Simulation summary

We ran transition-state theory on r²SCAN+rVV10 on the reaction Hf(NEtMe)4 → HfC12H32N4(H)* (in which the surface's O-H bond parts, with what it took from the surface in brackets; Hf(NEtMe)4 = tetrakis(ethylmethylamido)hafnium) at a full inhibitor layer of butanethiol (bound by BuSH + OH* → C4H9S* + H2O; 3.3 per nm²), less one molecule per cell, on amorphous HfO2 with 6.7 OH/nm² (1.19 nm² supercell, gas pressure 10 Pa) (remark: not checked against measurements; from a constrained structure, not a true saddle; one patch of a glass that a learned potential made; the product can fall back, so it assumes a further step that takes 1 s; with estimated vibrations) and found that its log10 of the net rate per site in s⁻¹, ignoring competing reactions (150 °C) is 0.4, its log10 of the net rate per site in s⁻¹, ignoring competing reactions (250 °C) is -3.2 and its log10 of the net rate per site in s⁻¹, ignoring competing reactions (350 °C) is -5.6.